Within r2SCAN, MgPd$_2$In$_2$ [P4/mbm] is found to have a unscreened plasma energy of free electrons of 5.36 eV, a least unscreened plasma energy over polarisations of 4.91 eV, a lowest plasmon of 10.54 eV, a plasmonic quality −ε1/ε2 at 633 nm of 0.22, a sunlight absorbed by an opaque piece of 35 % and a daylight through a 10 nm film of 17 %.
BaLa$_2$WO$_7$ [P2$_1$/c] was studied in r2SCAN, where its hole mass (at 11° from c) equals 5.2 m_e, its hole mass (along b) equals 5.9 m_e and its hole mass (at 11° from the normal to the bc plane) equals 12 m_e.
Within r2SCAN, Ca2Au4ZnSn3 [P-4m2] is found to have a states at Fermi level with spin-orbit coupling of 0.39 per eV per atom.
AuAlS$_2$ [C2/c] was studied in r2SCAN+rVV10, where its hole mass (at 12° from c) equals 0.73 m_e, its hole mass (at 12° from the normal to the bc plane) equals 1.1 m_e and its hole mass (along b) equals 1.5 m_e.
Within r2SCAN, RuRh$_5$ [Cmmm] is found to have an absorption of a small sphere in water (400 to 700 nm) of 5.9 μm²/μm³ and an absorption of a small sphere in water (700 to 1350 nm) of 1.4 μm²/μm³.
BaNi8As4 [I4/m] was studied in r2SCAN, where its interband ε2 (3 eV) equals 8.2 and its interband ε2 (5 eV) equals 6.5.
Nb2OsB2 [P4/mnc] was studied in r2SCAN, where its bulk modulus equals 300 GPa.
Within r2SCAN, Ca$_2$VPt$_4$Ge$_3$ [P$\bar{4}$m2] is found to have a field gradient Vzz (Ca) of 0.99 ×10²¹ V/m², a field gradient's asymmetry (Ca) of 0.94, a quadrupole coupling size (Ca) of 0.981 MHz, a highest NQR line (Ca) of 0.190 MHz, a field gradient Vzz (V) of 1.57 ×10²¹ V/m² and a field gradient's asymmetry (V) of 0.95.